| crystal | system | method | remark | frequency of the soft mode polarized along a [cm^-1] | soft TO mode frequency for E ∥ b [cm^-1] | ω_soft (E ∥ c) [cm^-1] | fractional soft-mode contribution to ε_ion along a | relative contribution of the soft mode to the lattice dielectric constant along b | fractional soft-mode contribution to ε_ion along c |
|---|---|---|---|---|---|---|---|---|---|
| B-doped anatase TiO2 (3 B substituting for Ti and 1 interstitial B per 16 formula units) | lowest arrangement found, stress-free, space group P1, the ideal anatase cell's axes a ≤ b | r2SCAN+rVV10 | this method missed its lab check | 311 | 290 | 359 | 0.10 | 0.05 | 0.17 |
| B1 CaO with 8 substitutional Sr on the Ca sublattice per 16-formula-unit supercell | one quasi-random cell, stress-free, space group P1, pseudocubic axes a ≤ b ≤ c | PBEsol | the same calculation in r2SCAN+rVV10 missed its lab check | 149 | 159 | 162 | 0.20 | 0.15 | 0.15 |
| rutile TiO2 supercell (16 formula units) with 1 Zn and 2 Sb substituting for Ti atoms | lowest arrangement found, stress-free, space group P1, the ideal rutile cell's axes a ≤ b | PBEsol | the same calculation in r2SCAN+rVV10 missed its lab check; the rutile cell can't hold a distortion that may lower it; functionals disagree on whether it's polar; the cell is polar, so this may be a frozen ferroelectric's response; undoped rutile TiO2 comes out much too soft | 74 | 74 | 51 | 0.18 | 0.22 | 0.67 |
| perovskite SrZrO3 with 1 substitutional Mg_Zr and 1 V_O in 8 formula units | lowest arrangement found, stress-free, space group P1, pseudocubic axes a ≤ b ≤ c | LDA | the same calculation in r2SCAN+rVV10 missed its lab check | 137 | 210 | 221 | 0.06 | 0.10 | 0.13 |
| perovskite-phase CaTiO3 with 1 magnesium and 2 niobium co-substituted for titanium in every 8 formula units | lowest arrangement found, stress-free, space group P1, pseudocubic axes a ≤ b ≤ c | r2SCAN+rVV10 | this method missed its lab check; the cell is polar, so this may be a frozen ferroelectric's response | 71 | 72 | 72 | 0.14 | 0.42 | 0.20 |
| perovskite CaTiO3 with 1 Ca replaced by Cd in a supercell of 8 formula units | stress-free, space group Pm, pseudocubic axes a ≤ b ≤ c | r2SCAN+rVV10 | this method missed its lab check; the perovskite cell's tilts and polarity may come from its cation order; the cell is polar, so this may be a frozen ferroelectric's response | 80 | 95 | 74 | 0.11 | 0.57 | 0.11 |
| RP-phase Ca4Hf3O10 | (001) film at +2% biaxial strain, space group P21/c, the ideal Ruddlesden-Popper cell's axes a ≤ b | r2SCAN+rVV10 | this method missed its lab check; the Ruddlesden-Popper cell can't hold tilts that may lower it; r2SCAN+rVV10 missed a lab check of how strain shifts anatase's soft mode | 161 | 161 | 129 | 0.12 | 0.12 | 0.13 |
| perovskite SrZrO3 with 2 Nb for Zr and 1 Sr vacancy in 8 formula units | lowest arrangement found, stress-free, space group P1, pseudocubic axes a ≤ b ≤ c | LDA | the same calculation in r2SCAN+rVV10 missed its lab check; the cell is polar, so this may be a frozen ferroelectric's response | 85 | 217 | 194 | 0.11 | 0.18 | 0.11 |
| a (111) superlattice of rock-salt SrO and BaO | 2 and 2 cation planes in turn, stress-free, space group R-3m, pseudocubic axes a ≤ b ≤ c | PBEsol | the same calculation in r2SCAN+rVV10 missed its lab check | 136 | 136 | 136 | 0.57 | 0.57 | 0.57 |
| perovskite CaTiO3 with 6 Ca replaced by Pb in a supercell of 8 formula units | one quasi-random cell, stress-free, space group Pmm2, pseudocubic axes a ≤ b ≤ c | LDA | the same calculation in r2SCAN+rVV10 missed its lab check; functionals give different forms of the perovskite cell; the cell is polar, so this may be a frozen ferroelectric's response; one mode may be slightly unstable | 71 | 88 | 123 | 0.23 | 0.31 | 0.15 |
| perovskite SrZrO3 with 1 N for O and 1 F for O in 8 formula units | lowest arrangement found, stress-free, space group P1, pseudocubic axes a ≤ b ≤ c | r2SCAN+rVV10 | this method missed its lab check; the cell is polar, so this may be a frozen ferroelectric's response | 218 | 215 | 147 | 0.18 | 0.18 | 0.13 |
| rock-salt CaO with 2 Zn for Ca in 16 formula units | one quasi-random cell, stress-free, space group Fmm2, pseudocubic axes a ≤ b ≤ c | PBEsol | the same calculation in r2SCAN+rVV10 missed its lab check; functionals disagree on whether it's polar; the cell is polar, so this may be a frozen ferroelectric's response | 53 | 39 | 39 | 0.19 | 0.56 | 0.56 |